First-principles data

isolated neutral B–Nb atom pair, lowest state found, impact parameter b = 0, vs. E$_{cm}$ by scalar-relativistic Hartree-Fock (remark: not checked against measurements) → r$_{min}$(E = 3 eV) 1.499 Å, r$_{min}$(E = 10 eV) 1.265 Å, r$_{min}$(E = 30 eV) 1.043 Å, r$_{min}$(E = 100 eV) 0.800 Å, r$_{min}$(E = 300 eV) 0.580 Å, r$_{min}$(E = 1000 eV) 0.3783 Å
isolated neutral Se–La atom pair, lowest state found, impact parameter b = 0, vs. E$_{cm}$ by scalar-relativistic ωB97M-V (remark: not checked against measurements) → r$_{min}$(E = 1 eV) 1.915 Å, r$_{min}$(E = 3 eV) 1.857 Å, r$_{min}$(E = 10 eV) 1.715 Å, r$_{min}$(E = 30 eV) 1.505 Å, r$_{min}$(E = 100 eV) 1.210 Å, r$_{min}$(E = 300 eV) 0.933 Å
isolated neutral Co–Pt atom pair, lowest state found, impact parameter b = 0, vs. E$_{cm}$ by scalar-relativistic CCSD(T) (remark: not checked against measurements; lacks spin-orbit coupling, which matters here) → r$_{min}$(E = 30 eV) 1.325 Å, r$_{min}$(E = 100 eV) 1.081 Å
an isolated pair of neutral Sr and Pb atoms, lowest electronic state found, head-on collision, by centre-of-mass energy by scalar-relativistic LDA (remark: not checked against measurements; lacks spin-orbit coupling, which matters here) → r$_{min}$(E = 1 eV) 2.337 Å, r$_{min}$(E = 3 eV) 2.157 Å, r$_{min}$(E = 10 eV) 1.868 Å, r$_{min}$(E = 30 eV) 1.576 Å, r$_{min}$(E = 100 eV) 1.254 Å
isolated neutral Be–Nb atom pair, lowest state found, impact parameter b = 0, vs. E$_{cm}$ by scalar-relativistic Hartree-Fock (remark: not checked against measurements) → r$_{min}$(E = 1000 eV) 0.3519 Å, r$_{min}$(E = 3000 eV) 0.2086 Å
isolated neutral Al–Nb atom pair, lowest state found, impact parameter b = 0, vs. E$_{cm}$ by scalar-relativistic LDA (remark: not checked against measurements) → r$_{min}$(E = 1000 eV) 0.509 Å, r$_{min}$(E = 3000 eV) 0.3362 Å
isolated neutral Li–Pb atom pair, lowest state found, impact parameter b = 0, vs. E$_{cm}$ by scalar-relativistic Hartree-Fock (remark: not checked against measurements; lacks spin-orbit coupling, which matters here) → r$_{min}$(E = 1 eV) 1.902 Å, r$_{min}$(E = 3 eV) 1.711 Å, r$_{min}$(E = 10 eV) 1.404 Å, r$_{min}$(E = 30 eV) 1.096 Å, r$_{min}$(E = 100 eV) 0.806 Å
isolated neutral N–Hf atom pair, lowest state found, impact parameter b = 0, vs. E$_{cm}$ by scalar-relativistic ωB97M-V (remark: not checked against measurements) → r$_{min}$(E = 300 eV) 0.656 Å, r$_{min}$(E = 1000 eV) 0.4555 Å, r$_{min}$(E = 3000 eV) 0.3067 Å
isolated neutral Be–Ti atom pair, lowest state found, impact parameter b = 0, vs. E$_{cm}$ by scalar-relativistic CCSD(T) (remark: not checked against measurements) → r$_{min}$(E = 1 eV) 1.907 Å, r$_{min}$(E = 3 eV) 1.560 Å, r$_{min}$(E = 10 eV) 1.164 Å, r$_{min}$(E = 30 eV) 0.919 Å, r$_{min}$(E = 100 eV) 0.680 Å, r$_{min}$(E = 300 eV) 0.4601 Å
isolated neutral Co–As atom pair, lowest state found, impact parameter b = 0, vs. E$_{cm}$ by scalar-relativistic PBE0 (remark: not checked against measurements) → r$_{min}$(E = 1 eV) 1.712 Å, r$_{min}$(E = 3 eV) 1.621 Å, r$_{min}$(E = 10 eV) 1.446 Å, r$_{min}$(E = 30 eV) 1.238 Å, r$_{min}$(E = 100 eV) 0.997 Å, r$_{min}$(E = 300 eV) 0.782 Å
an isolated pair of neutral Tc and Lu atoms, lowest electronic state found, head-on collision, by centre-of-mass energy by scalar-relativistic LDA (remark: not checked against measurements) → r$_{min}$(E = 1000 eV) 0.700 Å, r$_{min}$(E = 3000 eV) 0.519 Å
isolated neutral Ir–Au atom pair, lowest state found, impact parameter b = 0, vs. E$_{cm}$ by scalar-relativistic PBE0 (remark: not checked against measurements) → r$_{min}$(E = 300 eV) 1.021 Å, r$_{min}$(E = 1000 eV) 0.783 Å, r$_{min}$(E = 3000 eV) 0.591 Å